{"compound": "Ca6S5", "space_group": "C2/m", "system": "Sb substituting for S (site 3 of 3), 1 in 15", "method": "MACE-MPA-0 (machine-learned potential)", "substitution energy [eV]": 2.50}